Q: What does transition-state theory on optB88-vdW//r2SCAN+rVV10 (no better than guessing on published processes) give for the initial uptake of triethylaluminium after the inhibitor (dimethylamino)trimethylsilane (100 Pa; a full layer wherever it stays) on clean W(110) surface versus an a-SiO₂ surface with 4.1 OH groups per nm² (precursor partial pressure 10 Pa) (remark: r2SCAN+rVV10 missed its lab check on sticking probabilities; first steps on ideal surfaces, not a film's selectivity; one patch of a glass that a learned potential made; the slab has a lower form; this approach missed its lab check on selectivity; uptake on SiO2 may be too high; uptake on W(110) is rough)?
A: The decadic logarithm of the uptake rate ratio r(W(110))/r(SiO₂) at 150 °C is 11.7 and the decadic logarithm of the uptake rate ratio r(W(110))/r(SiO₂) at 250 °C is 9.9.